Computed values

4H-silicon carbide [P6_3mc, hexagonal], pair made of S at the C position and the Si vacancy, 4H polytype, charge -1, spin 1/2, on the hexagonal site of C and the quasi-cubic site of Si, about C1 symmetry, nucleus: C with 3 Si at 1.84 to 1.85 Å, with the most spin
functional: HSE06
¹³C Fermi contact term a: 107 MHz
¹³C anisotropic hyperfine parameter b (A∥ = a + 2b): 62.0 MHz
net spin within the atom's Voronoi cell: 0.715 electrons
s-projected spin magnetization within the atom's PAW sphere: 0.027 electrons
local p-channel spin population (PAW-sphere projection): 0.352 electrons